First-principles data

[r²SCAN+rVV10//rev-vdW-DF2] the reaction cyclo[CH2CH2CH2CH2CH2CH2]* → cyclo[CH2CH2CH2CH2CH2CH]* + H* on Si-terminated TiSi(210) (axes b < c < a) (remark: not checked against measurements): ΔE of reaction with adsorbates at infinite separation = 0.45 eV
[DFT (r2SCAN)] F occupying the oxygen site in a-InGaZnO4, at an O site originally bonded to Ga at 1.89 Å, Zn at 1.95 Å, In at 2.12 Å, Fermi level at the conduction band minimum, against ½F2 and ½O2 (remark: a learned potential made the glass; not checked against measurements; one site in one model): energy required to form the defect in charge state +1 = -1.08 eV, energy required to form the defect in charge state -1 = 1.84 eV
[r²SCAN+rVV10] ZB GaN:Mg (Mg on 6.25% of cation sites, compensating V_N on 2.08% of N sites), stress-free, one quasi-random Ga45Mg3N47 cell (remark: not checked against measurements): ΔE relative to wurtzite = 14.7 meV per formula unit
[DFT (r2SCAN)] Ce-alloyed polar Pca2₁ HfO2 with Ce on 6.25% of cation sites, (001) film at -3% biaxial strain, one quasi-random Hf30Ce2O64 cell (remark: not checked against measurements): mean static relative permittivity at constant strain = 20.7, low-frequency dielectric constant along the growth direction at constant strain = 22.4, ε_∞ (mean) = 4.88, clamped static relative permittivity along a (long axis) = 18.3, ε_22(0), electronic plus ionic, at fixed strain = 21.4, static dielectric constant parallel to the polarization axis c at constant strain = 22.4
[HSE06 (partly with r²SCAN force constants) + T-matrix and Boltzmann transport] C (#227), interstitial Fe atom (Fe_i), charge -1, 1 unpaired electron, no free-carrier scattering (remark: the same calculation in r2SCAN missed its lab check on dopants that give free carriers; leaves out scattering by the defect's spin or reorientation; rough, as its spin state depends on the k-points): lattice thermal conductivity at 300 K for a defect concentration of 1 × 10¹⁷ cm⁻³ = 2580 W/(m·K), lattice thermal conductivity κ_L (300 K, 1e18 defects/cm³) = 2270 W/(m·K), κ_ph (T = 300 K, n_def = 1 × 10¹⁹ cm⁻³) = 1190 W/(m·K), κ_L at 300 K with 1 × 10²⁰ defects/cm³ = 304 W/(m·K)
[r²SCAN+rVV10] free-standing HfO2 slab (parent phase: monoclinic P21/c, orientation: (011), cation layers: 8), with 1 H2O taken up on each face per 37 Å² cell (remark: not checked against measurements; sensitive to the arrangement of H): magnitude of the vacuum-level offset between the two faces = 0.00 eV, shift in bulk-based ionization potential from the bare-slab value (averaged over both surfaces) = -0.15 eV
[HSE06-D3(BJ)//r²SCAN+rVV10] amorphous Si3N4 with surface densities of 4.3 NH2 and 4.3 NH per nm², reaction N-H* + Hf(NMe2)4 → N-Hf(NMe2)3* + HNMe2 (Hf(NMe2)4 = tetrakis(dimethylamido)hafnium) at a full inhibitor layer of butyltrihydroxysilane (bound by Si(nBu)(OH)3 + NH2* → SiC4H11O3* + NH3; 3.4 per nm²), less one molecule per cell,, 1.16 nm² cell (remark: not checked against measurements; its edge-sharing tetrahedra may be unusually reactive; one patch of a glass that a learned potential made; the reference layer relaxed to a lower form; the separated products may be too high; the slab has a lower form): E(separated products) − E(separated reactants) = -0.25 eV
[DFT (r2SCAN)] an O vacancy with added H near the interface of amorphous HfO2 on amorphous In3GaZn2O8, 2.9 Å into the amorphous In3GaZn2O8 from interface 1 (remark: one site in one model; includes a wider rearrangement of the stack; a lower structure may be missing; the passivant doesn't stay bonded at the defect; its depth differs with its charge; not checked against measurements): binding energy of H relative to interstitial H at 6.3 Å into the amorphous In3GaZn2O8, positive for bound, E_F at the a-In3GaZn2O8 VBM = -0.02 eV, E_b(H) referenced to H interstitial 6.3 Å inside a-In3GaZn2O8, bound > 0, E_F = midgap of a-In3GaZn2O8 = -0.02 eV, E_b (positive if bound) vs. interstitial H 6.3 Å into amorphous In3GaZn2O8, E_F at the conduction band minimum of amorphous In3GaZn2O8 = -0.02 eV
[optB88-vdW//r²SCAN+rVV10] amorphous Al2O3 film surface with an areal OH density of 7.2/nm², reaction CoCp(CO)2 → Co(C5H5)(CO)* + CO (CoCp(CO)2 = dicarbonyl(cyclopentadienyl)cobalt), 1.11 nm² cell (remark: r2SCAN+rVV10 missed its lab check on barriers; one patch of a glass that a learned potential made; the slab has a lower form): energy of the transition state with respect to the separated reactants = 0.61 eV
[B2GP-PLYP-D3(BJ)//ωB97X-D3(BJ)] OH⁻ formation from Ga(OH)2 by gas-phase DEA with loss of neutral Ga(OH) (remark: not checked against measurements): reaction threshold energy from thermochemistry at 0 K = 0.42 eV
[DFT (r2SCAN)] A-La2O3, K_i migration, path: the lowest for long-range travel within one plane, charge +1 (remark: not checked against measurements): energy barrier to migration with the cell volume changed hydrostatically by -1.5% = 1.565 eV, energy barrier to migration with the cell volume changed hydrostatically by +1.5% = 1.067 eV, activation energy for migration under -2% biaxial strain in the (001) plane = 0.692 eV, activation energy for migration under +2% biaxial strain in the (001) plane = 1.836 eV, migration energy at -1% strain under uniaxial stress along [100], most favorable orientation = 1.184 eV, migration energy at +1% strain under uniaxial stress along [100], most favorable orientation = 1.294 eV
[rev-vdW-DF2] CH3CH(CH2)CH3 adsorbed on Al/Rh-terminated RhAl(110), 1.01 nm² cell (remark: not checked against measurements): adsorbate formation energy averaged over the layer, 1.0 nm⁻², with chemical potentials set by CH4(g) and H2(g) = 2.28 eV, adsorbate formation energy averaged over the layer, 3.0 nm⁻², with chemical potentials set by CH4(g) and H2(g) = 2.22 eV, adsorbate formation energy averaged over the layer, 4.0 nm⁻², with chemical potentials set by CH4(g) and H2(g) = 2.21 eV, adsorbate formation energy averaged over the layer, 4.9 nm⁻², with chemical potentials set by CH4(g) and H2(g) = 2.52 eV, adsorbate formation energy averaged over the layer, 5.9 nm⁻², with chemical potentials set by CH4(g) and H2(g) = 3.06 eV
[DFT (r2SCAN)] NiSi (Pnma), free-standing 1.84 nm thick (010) film, 11 atomic layers, with 3.5 O atoms/nm² adsorbed in an ordered layer on the top face, 300 K, current along [100], by projection on atomic spheres: fraction of the ballistic conductance carried by layer 6 from the top (Ni/Si) = 9.3 %, fraction of the ballistic conductance carried by layer 7 from the top (Ni/Si) = 9.2 %, fraction of the ballistic conductance carried by layer 8 from the top (Ni/Si) = 8.9 %, fraction of the ballistic conductance carried by layer 9 from the top (Ni/Si) = 8.6 %, fraction of the ballistic conductance carried by layer 10 from the top (Ni/Si) = 9.2 %, fraction of the ballistic conductance carried by layer 11 from the top (Ni/Si) = 11.9 %
[ωB97X-D3(BJ)] gaseous Co(NO)⁻, doublet, anion of: nitrosylcobalt: harmonic frequency ω_1 (of 3 modes, lowest first) = 180 cm-1, harmonic frequency ω_2 (of 3 modes, lowest first) = 407 cm-1, harmonic frequency ω_3 (of 3 modes, lowest first) = 1602 cm-1
[PBE0-D3(BJ)/SMD//B3LYP-D4] aqueous cleavage of the Ge-F bond of [GeF5-F]²⁻ by acid hydrolysis with H3O⁺, 3 further explicit waters, etchant at 1 mol/L, an alternative to the lowest path found, dissociative path (remark: this method missed its lab check; the vibrations don't confirm a saddle): effective activation Gibbs energy at 25 °C (maximum rise above the lowest preceding minimum, reactants included) = 70.7 kJ mol⁻¹
[ωB97X-D3(BJ)] the product complex of the gas-phase protolysis Ru(EtCp)2 + CH3OH → Ru(CH3O)(EtCp) + EtCpH, singlet; EtCpH: 1-ethylcyclopentadiene: ΔS(298 K, 1 bar) relative to separated reactants = -181.0 J/(mol K), net Hirshfeld charge on the first reactant moiety = 0.27 e